When the (010) surface of Sr2CN2Cl2 in C2/m (6.3 Å film) is calculated with DFT-PBEsol, the surface energy per unit area is 0.46 J m-2.
When the P_N⁰ defect (site 1 of 5) in Ga3Al3N5P in P3m1, No. 156 (36-atom supercell) is calculated with DFT (LDA), the mean density of states in a window of roughly ±0.4 eV centred on EF is 0.063 states/eV per atom.
When the Ge_Si defect (site 2 of 2) in ordered Ba0.75Sr0.25Si2 in R32, No. 155 (1/16 substitution) is calculated with MS2 (remark: doubtful: it includes the strain energy of another functional's geometry), the ΔE_sub is -0.23 eV.
We ran SevenNet-l3i5 (machine-learned potential) on the (010) surface of InAlO3 in Cc, No. 9 (6.1 Å thick film) and found that its surface energy per unit area is 1.16 J m-2.
We ran DFT-r2SCAN on the (100) surface of MnGaGe in P4/nmm (5.9 Å film) (remark: doubtful: it includes the strain energy of another functional's geometry) and found that its surface energy per unit area is 1.08 J m-2.
When the (11-20) surface of ordered ZnS0.5Te0.5 in R3m, No. 160 (4.0 Å thick film) is calculated with DFT-PBEsol, the calculated energy band gap is 2.65 eV. In the lab, bulk ZnS0.5Te0.5 (alloy) shows a band gap of 2.36 eV.
We ran DFT-PBEsol on InGaBP3 in P3m1, No. 156 and found that its polycrystalline shear modulus in the Voigt-Reuss-Hill approximation is 45.74 GPa, its modulus of elasticity (Hill average) is 116.9 GPa, its elastic constant C11 is 135.2 GPa, its elastic constant C12 is 58.72 GPa and its elastic constant C13 is 48.61 GPa.
When the Se_As defect in a sheet of Zn2AsBr (1/9 substitution) is calculated with DFT-PBE (remark: doubtful), the vacuum work function is 3.44 eV.
When the (001) surface of LaNbO4 in I41/a (8.6 Å film) is calculated with vdW-DF2, the valence band maximum below the vacuum level is 7.00 eV.
When a 2D slab of ordered Hf0.5Ti0.5NCl in P21/m, No. 11 (2-layer stack) is calculated with rev-vdW-DF2, the energy of cleavage is 0.24 J m-2.
We ran PET-OMAD-S (machine-learned potential) on Sc5GaN6 in C2/m, No. 12 and found that its average volume per atom is 10.9 Å³ per atom.
When Al2GaAs3 in Cmc21, No. 36 is calculated with GFN1-xTB (tight binding), the bulk elastic modulus is 63 GPa.
When the (111) surface of Au (gold) (7.2 Å thick film) is calculated with DFT-PBE, the vacuum work function is 5.18 eV. When the (111) surface of Au (Fm-3m) is measured, the work function is 5.3 eV (single crystal, (111) face).
We ran DFT-PBEsol on the (11-20) surface of Na5Cl4Br in R-3m (6.0 Å film) and found that its surface energy per unit area is 0.35 J m-2.
When Si2GeC in P-4m2, No. 115 is calculated with DFT (LDA), the mean density of states in a window of roughly ±0.4 eV centred on EF is 0.164 states/eV per atom.
When a sheet of NbMoReS6 in Cm (2 layers) is calculated with DFT-PBE (remark: doubtful), the E_vac − E_CBM is 4.60 eV.